At the HSE06 on r²SCAN geometries level, an O atom (neighbours Zn at 1.92 Å (which has 4 O), Zn at 2.08 Å (4 O), In at 2.16 Å (5 O), In at 2.28 Å (5 O); 3.24 Å from the defect) at an O vacancy (charge +2; the missing O was bonded to 1 In, 1 Ga and 1 Zn; nearest metals In at 2.6 Å, Zn at 2.7 Å, Zn at 2.8 Å, Ga at 2.9 Å and In at 3.1 Å) in amorphous InGaZnO4 cooled from the melt at 270 K/ps (remark: such values missed their lab check; a learned potential made the glass; includes a lasting rearrangement of the glass; the sign means little, as η is near 1) shows a quadrupole coupling C_Q of ¹⁷O of 2.45 MHz and a field-gradient asymmetry η of 0.94.